Crystal; Symmetry; System; Functional; Remark; Result
Ag9In2Zn; P4/mmm; -; OFR2; -; DOS within ~0.4 eV of E_F 0.294 states/eV per atom
HfMgSc2(110) surface; P4/mmm; thickness t = 9.0 Å; PBEsol; -; DOS within ~0.2 eV of E_F 1.279 states/eV per atom
MgPt2SnSr; I-4m2; neutral magnesium antisite on the platinum site, relative to the pure elements, supercell of 25 atoms; HSE06; doubtful: it includes the strain energy of another functional's geometry; energy of formation 1.90 eV
epsilon-FeSi-type nickel monosilicide(001) surface; -; thickness t = 8.9 Å; optPBE-vdW; -; specific surface energy 0.89 J/m2
PtCuAl; F-43m; (110) surface, 6.1 Å film; HSE06; -; calculated energy band gap 0.00 eV
Ba2LaTaO6; R-3; Pt substituting for Ta, 1 in 4; MACE-MPA-0+D3(BJ) (machine-learned potential); -; substitution energy 8.70 eV
Au3Zr(100) surface; Pmmn; thickness t = 12.0 Å; MACE-MPA-0 (machine-learned potential); -; specific surface energy 1.11 J/m2
Sb2Sc2YZr; I4mm; neutral yttrium vacancy, relative to the pure elements, supercell of 30 atoms; WC; doubtful: it includes the strain energy of another functional's geometry; energy of formation 3.02 eV
BCo6Sn2(111) surface; Fm-3m; thickness t = 12.9 Å; PBEsol+DMFT; -; "largest lasting magnetic moment of any d shell in the paramagnetic regime 0.735 μ_B; largest instantaneous d-electron local moment 1.545 μ_B; quasi-particle mass in units of the bare band mass 2.020"
ScSe (scandium monoselenide); P-6m2; (11-20) facet, thickness t = 12.6 Å; rMS-RPBEl; -; electron work function 3.01 eV
CoNi(11-20) surface; P-6m2; thickness t = 7.4 Å; EAM (force field); -; specific surface energy 2.15 J/m2
ordered W0.4Mo0.6S1.2Se0.8; Cm; -; HISS; -; "calculated maximum bandgap in the neighbourhood of the Fermi energy 1.535 eV; calculated HOMO-LUMO gap 1.535 eV"